{"compound": "ZrCu", "space_group": "P4/nmm", "method": "GGA-PBE", "electronic density of states near the Fermi level (within about 0.2 eV) [states/eV per atom]": 0.590, "mean Fermi speed [10⁵ m/s]": 4.725}
{"compound": "HfNbTe4", "space_group": "P2/m", "system": "on the lattice of HfVTe4", "method": "GGA-PBE", "electronic density of states near the Fermi level (within about 0.2 eV) [states/eV per atom]": 0.587}
{"compound": "alpha-Pt2Si", "system": "(110) in-plane biaxial strain of +3.6%", "method": "r²SCAN", "electronic density of states near the Fermi level (within about 0.2 eV) [states/eV per atom]": 0.255, "mean Fermi speed [10⁵ m/s]": 10.71, "energy relative to the unstrained structure [meV atom⁻¹]": 52.89, "mean in-plane stress σ∥ (positive = tensile) [GPa]": 14.25}
{"compound": "ordered GaP0.5As0.5", "space_group": "R-3m, no. 166", "system": "in the Al2PAs lattice", "method": "GGA-PBEsol", "electronic density of states near the Fermi level (within about 0.2 eV) [states/eV per atom]": 0.449, "mean Fermi speed [10⁵ m/s]": 8.464, "Drude plasma energy ħω_p averaged over directions [eV]": 8.046, "basal-plane Drude plasma energy ħω_p [eV]": 8.025, "ħω_p,c [eV]": 8.086, "product of resistivity and electron mean free path, averaged over directions [10⁻¹⁶ Ω m²]": 8.101}
{"compound": "InBP2", "space_group": "P-6m2", "method": "r²SCAN", "remark": "doubtful", "electronic density of states near the Fermi level (within about 0.2 eV) [states/eV per atom]": 0.171}
{"compound": "Ga3SbN4", "space_group": "Amm2", "system": "on the lattice of Ga3AlN4", "method": "GGA-PBE", "electronic density of states near the Fermi level (within about 0.2 eV) [states/eV per atom]": 0.270}
{"compound": "CdPd2Pt", "space_group": "C2/m, no. 12", "system": "(100) in-plane biaxial strain of +2.25%", "method": "GGA-PBE", "electronic density of states near the Fermi level (within about 0.2 eV) [states/eV per atom]": 0.842, "mean Fermi speed [10⁵ m/s]": 3.261}
{"compound": "Pb4HgPd", "space_group": "I422, no. 97", "system": "+2% [001] uniaxial strain, lateral dimensions fixed", "method": "AM05", "electronic density of states near the Fermi level (within about 0.2 eV) [states/eV per atom]": 0.407, "energy relative to the unstrained structure [meV atom⁻¹]": 2.647, "axial stress under uniaxial loading (tensile positive) [GPa]": 1.661}
{"compound": "LuGaN2", "space_group": "P4/mmm", "method": "GGA-PBE", "remark": "doubtful", "electronic density of states near the Fermi level (within about 0.2 eV) [states/eV per atom]": 0.094}
{"compound": "TaW4", "space_group": "R-3m, no. 166", "method": "GGA-PBEsol", "electronic density of states near the Fermi level (within about 0.2 eV) [states/eV per atom]": 0.388}
{"compound": "ordered Ta0.8Nb0.2C", "space_group": "R-3m, no. 166", "system": "-3% [0001] uniaxial strain", "method": "AM05", "electronic density of states near the Fermi level (within about 0.2 eV) [states/eV per atom]": 0.342, "energy relative to the unstrained structure [meV atom⁻¹]": 14.75, "axial stress under uniaxial loading (tensile positive) [GPa]": -14.40}
{"compound": "Ni3PdGeSi3", "space_group": "Pm, no. 6", "system": "(100) in-plane biaxial strain of -1.5%", "method": "GGA-PBEsol", "electronic density of states near the Fermi level (within about 0.2 eV) [states/eV per atom]": 0.269, "mean in-plane stress σ∥ (positive = tensile) [GPa]": -3.824}
{"compound": "RuPdSi4", "space_group": "P4/mmm", "method": "GGA-PBEsol", "electronic density of states near the Fermi level (within about 0.2 eV) [states/eV per atom]": 0.366}
{"compound": "Sr2RhO4", "space_group": "I4/mmm", "method": "WC", "electronic density of states near the Fermi level (within about 0.2 eV) [states/eV per atom]": 0.438, "spin polarisation in the vicinity of the Fermi level [%]": -38.84, "maximum atom-resolved spin moment [μB]": 0.531}
{"compound": "Cu3Au-type Rh3Hf", "system": "(001) in-plane biaxial strain of -3.6%", "method": "LDA", "electronic density of states near the Fermi level (within about 0.2 eV) [states/eV per atom]": 0.897, "mean Fermi speed [10⁵ m/s]": 4.401}
{"compound": "AlTiNi2", "space_group": "Fm-3m, no. 225", "method": "GGA-PBEsol", "electronic density of states near the Fermi level (within about 0.2 eV) [states/eV per atom]": 0.854, "mean Fermi speed [10⁵ m/s]": 2.891}
{"compound": "NiPtCo6", "space_group": "P-6m2, no. 187", "method": "GGA-PBEsol", "electronic density of states near the Fermi level (within about 0.2 eV) [states/eV per atom]": 0.704, "spin polarisation in the vicinity of the Fermi level [%]": -51.44, "maximum atom-resolved spin moment [μB]": 1.682}
{"compound": "InLi2Sb", "space_group": "P4/mmm, no. 123", "system": "ε_biax = +2.4% in the (001) plane, all other strains zero", "method": "PBE+D3(BJ)", "remark": "doubtful", "electronic density of states near the Fermi level (within about 0.2 eV) [states/eV per atom]": 0.297, "mean Fermi speed [10⁵ m/s]": 9.626}
{"compound": "CsCl-type PtHf", "method": "PW91", "electronic density of states near the Fermi level (within about 0.2 eV) [states/eV per atom]": 0.796, "mean Fermi speed [10⁵ m/s]": 6.198}
{"compound": "hcp Cd", "method": "SCAN", "electronic density of states near the Fermi level (within about 0.2 eV) [states/eV per atom]": 0.207, "mean Fermi speed [10⁵ m/s]": 14.10}
{"compound": "Cu7GeSi", "space_group": "P3m1, no. 156", "method": "WC", "electronic density of states near the Fermi level (within about 0.2 eV) [states/eV per atom]": 0.252}
{"compound": "IrPtGeSi", "space_group": "Pm", "system": "+3% biaxial strain in the (001) plane, other dimensions held", "method": "GGA-PBE", "electronic density of states near the Fermi level (within about 0.2 eV) [states/eV per atom]": 0.183, "energy relative to the unstrained structure [meV atom⁻¹]": 32.87, "mean in-plane stress σ∥ (positive = tensile) [GPa]": 10.43}
{"compound": "NbCrS4", "space_group": "Cmmm, no. 65", "system": "(001) in-plane biaxial strain of -0.75%", "method": "GGA-PBEsol", "electronic density of states near the Fermi level (within about 0.2 eV) [states/eV per atom]": 0.509, "spin polarisation in the vicinity of the Fermi level [%]": 22.58, "maximum atom-resolved spin moment [μB]": 2.223, "energy relative to the unstrained structure [meV atom⁻¹]": 1.368, "mean in-plane stress σ∥ (positive = tensile) [GPa]": -1.487}
{"compound": "hcp Al", "method": "rVV10", "electronic density of states near the Fermi level (within about 0.2 eV) [states/eV per atom]": 0.423, "mean Fermi speed [10⁵ m/s]": 14.74}